DFT results

With ωB97M-V//ωB97X-D3(BJ), we obtain for the ligand-exchange reaction SiH(N(CH₃)₂)3 + AlCl₃ → SiCl(N(CH₃)₂)3 + AlHCl₂ in the gas phase (remark: not checked against measurements) a reaction enthalpy at 298 K of 23.6 kJ/mol, a Gibbs energy of reaction at 100 °C and 1 bar of 19.3 kJ/mol, a Gibbs energy of reaction at 200 °C and 1 bar of 18.2 kJ/mol, a Gibbs energy of reaction at 300 °C and 1 bar of 17.0 kJ/mol and a Gibbs energy of reaction at 400 °C and 1 bar of 15.9 kJ/mol.
With r²SCAN ΔSCF on r²SCAN+rVV10 geometries, we obtain for a C atom (in C13H17HfO; bonded to 3 H and O) of reacted Hf(MeCp)2Me(OMe) (split into C13H17HfO (on Mo and O) and CH3 (on Mo)) on Mo(110)-(2×1) with 0.5 ML of O in threefold hollow sites (surface coverage 0.55 nm⁻²) (remark: its lab check passed, but had no case like this; other products may be lower) a core-level C 1s binding energy (from the Fermi level, calibrated to one measured line) of 286.18 eV.
With rev-vdW-DF2, we obtain for the reaction N2O* → N2* + O* on Ru(0001) precovered with 1.9 (Cp) per nm² (1.59 nm² cell) (remark: not checked against measurements) a reaction energy (each species adsorbed separately) of -2.63 eV.
With PBE0-D3(BJ) on r²SCAN+rVV10 geometries, we obtain for the reaction Zn-O + HF → Zn-F + H-O of one molecule with one Zn-O bond in amorphous Zn2SiO4 (at one 2.09 Å bond picked as typical, with the attacked Zn bonded to 4 O, and the leaving O to 1 Si and 3 Zn at angles of 89°, 104° and 121° to the bond) (remark: a learned potential made the glass; the molecule falls apart with no barrier) a calculated gap of the cell at Γ (in the product) of 4.88 eV.
Calculations on the N_O–Cuᵢ pair in alpha-Al₂O₃ in R3̄c (charge -1, spin 1/2, about C1 symmetry, nucleus: O with 4 Al at 1.87 to 1.99 Å, 1.91 Å from the atom with the most spin) with HSE06 hybrid DFT (remark: this charge is never the stable one) yield a principal ¹⁷O hyperfine value (smallest in size) of -24.3 MHz, a principal ¹⁷O hyperfine value (middle in size) of -24.3 MHz, a principal ¹⁷O hyperfine value (largest in size) of -30.7 MHz and a core-polarization part of the isotropic ¹⁷O hyperfine coupling of 1.01 MHz.
Calculations on a C atom (bonded to 3 H and Si; one of 2 alike) of intact adsorbed SiMe2(NMe2)2 on adsorbate-free Cu(100) (surface coverage 0.99 nm⁻²) with r²SCAN ΔSCF on r²SCAN+rVV10 geometries (remark: not checked against measurements) yield an initial-state part of the C 1s shift (relative to C bonded to 3 H and Si in gaseous SiMe2(NMe2)2, after adding the adsorbate-free surface's work function) of 1.80 eV.
Calculations on a Zn atom (with a share of the trapped electrons; neighbours O at 2.02, 2.02 and 2.03 Å; nearest metal Ga at 2.43 Å; 2.66 Å from the defect) at interstitial H (charge -1; as a hydroxyl; nearest metals Ga at 2.3 Å, Ga at 2.4 Å, Ga at 2.6 Å, Zn at 2.7 Å and Ga at 3.1 Å) in a-Ga-Zn-O (cation ratio Ga:Zn = 5:1) with r2SCAN meta-GGA (remark: not checked against measurements; a learned potential made the glass; metals trap two of the electrons; without the cell's charged background, about 0.2 eV higher per unit of positive charge; with the core hole its sign may differ) yield an initial-state Zn 1s binding-energy shift (relative to its element's mean in the defect-free film) of 0.22 eV and an initial-state Zn 1s binding-energy shift (relative to the same atom without the defect) of -0.05 eV.
With r²SCAN molecular dynamics, we obtain for the recoil ejection of GeH from the surface of Si₀.₅Ge₀.₅(100) with OH on each dimer's Si and H on its Ge, alternating sides along the row (kick along the outward normal to the group GeH as a whole, which has 2 Ge-Ge and 1 Ge-Si bonds to the surface and whose Ge lies 2.09 Å below the highest atom, 1.22 nm² cell at 0 K, one trajectory after a recoil of 8.068 eV, the departing fragment being the kicked atoms with any ligands that hung on them, less any that have broken away) a force pulling the departing fragment back (at 11.8 fs) of 3.10 eV/Å, a force pulling the departing fragment back (at 23.8 fs) of 4.07 eV/Å, a force pulling the departing fragment back (at 38.8 fs) of 3.46 eV/Å, a force pulling the departing fragment back (at 57.61 fs) of 1.88 eV/Å, a force pulling the departing fragment back (at 81.94 fs) of 1.12 eV/Å and a force pulling the departing fragment back (at 108.11 fs) of 0.94 eV/Å.
With HSE06 hybrid DFT, we obtain for the Zr_Hf–Cuᵢ pair in monoclinic HfO₂ (charge 0, spin 1/2, about C1 symmetry, nucleus: Hf with 7 O at 2.07 to 2.27 Å and 1 Cu at 2.72 Å, 3.39 Å from the atom with the most spin) (remark: hardly checked against measurements for such a metal; this charge is never the stable one; the isotropic part lacks core polarization) a principal ¹⁷⁷Hf hyperfine value (smallest in size) of -3.80 MHz, a principal ¹⁷⁷Hf hyperfine value (middle in size) of -10.6 MHz and a principal ¹⁷⁷Hf hyperfine value (largest in size) of -12.8 MHz.
With r2SCAN meta-GGA, we obtain for an O atom (bonded to 2 Ga and 1 Zn; 3.04 Å from the defect) at an O vacancy (charge 0; the missing O was bonded to 1 Ga and 2 Zn; nearest metals Ga at 1.5 Å, Zn at 1.6 Å, Zn at 1.8 Å, Zn at 2.9 Å and Zn at 3.8 Å) in a-Ga-Zn-O (cation ratio Ga:Zn = 1:1) (remark: such values missed their lab check; a learned potential made the glass) a quadrupole coupling C_Q of ¹⁷O of 4.93 MHz and a field-gradient asymmetry η of 0.64.
With r²SCAN+rVV10, we obtain for the 8-cation-layer free-standing (100) slab of NaCl-type GaN (Fm-3m) (cell: 2×2, cell area: 36 Å², HF uptake: 2 per face per cell) (remark: not checked against measurements; the film left that phase as it relaxed, and what it became depends on the search) an excess energy per surface area (mean of both faces, relative to the crystal and free HF at 0 K) of -4.749 J/m², an energy relative to the bulk wurtzite (P63mc) phase and free HF at 0 K of 208.6 meV per cation and an energy change from the bare film (per HF taken up, negative if favorable) of -6.830 eV.
With HSE06+rVV10 on r²SCAN+rVV10 geometries, we obtain for one V atom on free-standing monolayer 1H-MoTe2 with one Mo vacancy (remark: not checked against measurements; a trap on the path costs more to leave; leaving the opening costs more) a barrier to pass through the sheet from where it lands of 0.12 eV.
With r²SCAN+rVV10//rev-vdW-DF2, we obtain for the reaction cyclo[CCHCHCHCHCH]* → cyclo[CCCHCHCHCH]* + H* on Si-terminated Mo₅Si₃(110) (remark: the same calculation in rev-vdW-DF2 missed its lab check) an activation barrier from the adsorbed reactant of 0.80 eV.
Calculations on the ligand transfer F* + Hacac → acac* + HF, which hands acac to a top Ga atom (originally bonded to 5 F) on GaF₃ (amorphous) (cell area 1.39 nm²) with transition-state theory on r²SCAN+rVV10 (remark: this method missed its lab check on barriers; a lower path may exist; one site of one small amorphous model; the products lie above the transition state) yield a log10 of the rate constant of crossing the barrier in s⁻¹ (from the adsorbed state, 150 °C) of 3.3, a log10 of the rate constant of crossing the barrier in s⁻¹ (from the adsorbed state, 250 °C) of 5.1 and a log10 of the rate constant of crossing the barrier in s⁻¹ (from the adsorbed state, 350 °C) of 6.3.
Calculations on the Ge_Al–Ge_Al pair in AlN (charge -1, spin 1/2, about Cs symmetry, nucleus: Al with 4 N at 1.85 to 1.89 Å, 5.0 Å from the atom with the most spin) with r²SCAN on HSE06 geometries (remark: this charge is never the stable one) yield a quadrupole coupling eQVzz/h of ²⁷Al of 1.42 MHz and a net spin on the atom (in its Voronoi cell) of 0.003 electrons.
With harmonic transition-state theory on RPBE//rev-vdW-DF2, we obtain for SiF₂N(CH₃)₂(ads) → SiFN(CH₃)₂(ads) + F(ads) on CoSi₂(110) with mixed Co/Si termination a log10 of the forward rate constant in s⁻¹ (200 °C) of 4.6, a log10 of the forward rate constant in s⁻¹ (300 °C) of 6.1 and a log10 of the forward rate constant in s⁻¹ (400 °C) of 7.2.
Calculations on the reaction Ir(acac)(CO)2* + O* → Ir(acac)(CO)* + CO2* on Ir(211) precovered with 7.7 O per nm² (1.82 nm² cell, acac: acetylacetonate) with harmonic transition-state theory on RPBE//rev-vdW-DF2 (remark: an adsorbed state may be short-lived; it may split as it lands; the path may rise further; only an estimate, as no saddle converged; may be too fast, as any rise to the separated fragments isn't counted) yield a log10 of the forward rate constant in s⁻¹ (200 °C, per site at unit coverages) of 2.9, a log10 of the forward rate constant in s⁻¹ (300 °C, per site at unit coverages) of 4.7 and a log10 of the forward rate constant in s⁻¹ (400 °C, per site at unit coverages) of 5.9.
With r2SCAN meta-GGA, we obtain for a Ga atom (neighbours O at 1.84, 1.85 and 1.87 Å; nearest metal In at 2.89 Å; 1.88 Å from the defect) with the most spin in its sphere at an O vacancy with one H 3.4 Å away (charge 0; as H on metal; the missing O was bonded to 2 In and 2 Ga; the metals nearest to the vacant site are Ga at 1.9 Å, In at 2.0 Å, Zn at 2.2 Å, Ga at 2.9 Å and Zn at 3.7 Å) in amorphous indium gallium zinc oxide with an atomic ratio of In:Ga:Zn = 3:2:1 (remark: a learned potential made the glass; this form is never the stable one in HSE06) a net s spin on the atom (in its PAW sphere) of 0.071 electrons, a net p spin on the atom (in its PAW sphere) of 0.077 electrons and a net d spin on the atom (in its PAW sphere) of 0.013 electrons.
With TASK on r²SCAN+rVV10 geometries, we obtain for 2H-phase MoSe₂ (P63/mmc) with 1% P-for-Se substitution (dopant concentration 3.2×10²⁰ cm⁻³) (bulk layered compound, periodic impurities in the neutral charge state, lattice vectors from r2SCAN+rVV10 before doping, SOC off) (remark: the same calculation in HSE06 missed its lab check) an optical effective mass along c (undoped host with as many holes in rigid bands) of 1.13 m_e and an optical effective mass perpendicular to c (undoped host with as many holes in rigid bands) of 0.826 m_e.
With LAK on r²SCAN geometries, we obtain for an O atom (bonded to 2 In and 2 Zn at 2.02 to 2.23 Å) in amorphous indium gallium zinc oxide with an atomic ratio of In:Ga:Zn = 1:1:4 (quenched sample no. 6, free of defects) (remark: such values missed their lab check; a learned potential made the glass) a quadrupole coupling C_Q of ¹⁷O of -3.16 MHz.
With HSE06-D3(BJ) on r²SCAN+rVV10 geometries, we obtain for a GaSe/SnSSe van der Waals heterostructure with GaSe below and SnSSe above, AbbA BcA stacked, SnSSe sequence S-Sn-Se from the bottom (site letters run upward, cations lowercase and anions uppercase, layers constrained to equal in-plane lattice constants) (remark: not checked against measurements) an electrostatic potential step (vacuum above minus below) of 245.2 mV.
Calculations on the Cd_Sn defect in cassiterite (SnO₂) (charge 0, spin 1, about D2h symmetry, nucleus: O with 2 Sn at 2.04 Å and 1 Cd at 2.12 Å, 3.02 Å from the atom with the most spin, mean of 2 alike) with HSE06 hybrid DFT yield a principal ¹⁷O hyperfine value (smallest in size) of -3.95 MHz, a principal ¹⁷O hyperfine value (middle in size) of -4.77 MHz, a principal ¹⁷O hyperfine value (largest in size) of -61.9 MHz and a core-polarization part of the isotropic ¹⁷O hyperfine coupling of 16.3 MHz.
Calculations on a surface Ti atom (bonded to 5 O, and to O of the adsorbate; 1.0 Å below the adsorbate-free surface's top heavy atom) beside the adsorbed product of the step H2O → OH* + H* (H2O dissociates at a bond to H) on bare (110) surface of rutile TiO₂ (surface coverage 0.87 nm⁻²) with r²SCAN on r²SCAN+rVV10 geometries (remark: the product may have lower forms; less sure, as electrons probably drifted into a level that the hole pulls down) yield a Bader charge of Ti (with the core hole, counting its charge) of 2.12 e.
Calculations on F on O's site in amorphous In-Zn oxide (In:Zn = 2:1) (at an O site originally bonded to Zn at 1.90 Å, In at 2.05 Å, In at 2.08 Å) with r2SCAN meta-GGA (remark: a learned potential made the glass; not checked against measurements; one site in one model; includes a lasting rearrangement of the glass) yield a Fermi level, counted upwards from the conduction band minimum, at which the ion takes two electrons and parts into a neutral O vacancy and a distant ion (charge +1) of 0.86 eV.